DD-RSH-CAM with spin-orbit coupling gives Na2Tl2SI2 [I4/mmm] a computed minimum direct energy gap less the fundamental gap with the dielectric-dependent range-separated hybrid DD-RSH-CAM of 0.51 eV.
DD-RSH-CAM with spin-orbit coupling predicts that RaBaSiSeS3 [Pnma] has a computed minimum direct energy gap less the fundamental gap with the dielectric-dependent range-separated hybrid DD-RSH-CAM of 0.00 eV.
DD-RSH-CAM gives cubic scandium fluoride a computed minimum direct energy gap less the fundamental gap with the dielectric-dependent range-separated hybrid DD-RSH-CAM of 0.48 eV.
DD-RSH-CAM with spin-orbit coupling gives CsCl-type cesium bromide [Pm-3m] a computed minimum direct energy gap less the fundamental gap with the dielectric-dependent range-separated hybrid DD-RSH-CAM of 0.00 eV.
DD-RSH-CAM gives BeB2S4 [I-4] a computed minimum direct energy gap less the fundamental gap with the dielectric-dependent range-separated hybrid DD-RSH-CAM of 0.00 eV.
DD-RSH-CAM with spin-orbit coupling predicts that As2Se2S [Cmc2_1] has a computed minimum direct energy gap less the fundamental gap with the dielectric-dependent range-separated hybrid DD-RSH-CAM of 0.10 eV.
DD-RSH-CAM with spin-orbit coupling gives Na4HgAs2 [R-3m] a computed minimum direct energy gap less the fundamental gap with the dielectric-dependent range-separated hybrid DD-RSH-CAM of 0.19 eV.
DD-RSH-CAM with spin-orbit coupling predicts that (NH4)2(I2)I2 [C2/m] has a computed minimum direct energy gap less the fundamental gap with the dielectric-dependent range-separated hybrid DD-RSH-CAM of 0.03 eV.
DD-RSH-CAM with spin-orbit coupling predicts that chalcopyrite CuBS2 has a computed minimum direct energy gap less the fundamental gap with the dielectric-dependent range-separated hybrid DD-RSH-CAM of 0.00 eV.
DD-RSH-CAM with spin-orbit coupling predicts that BaSrAsI [P-3m1] has a computed minimum direct energy gap less the fundamental gap with the dielectric-dependent range-separated hybrid DD-RSH-CAM of 0.07 eV.
DD-RSH-CAM with spin-orbit coupling gives Sr3SnSe4 [Cmc21] a computed minimum direct energy gap less the fundamental gap with the dielectric-dependent range-separated hybrid DD-RSH-CAM of 0.00 eV.
DD-RSH-CAM with spin-orbit coupling gives TlPbCl3 [Cmcm] a computed minimum direct energy gap less the fundamental gap with the dielectric-dependent range-separated hybrid DD-RSH-CAM of 0.19 eV.